Calculated properties

ordered Sn0.375Ge0.625 (#156) was studied in DFT (PBEsol), where its a-axis length equals 4.238 Å, its lattice constant c equals 13.93 Å, its crystal density equals 5.513 g/cm3 and its mean nearest-neighbor separation equals 2.542 Å.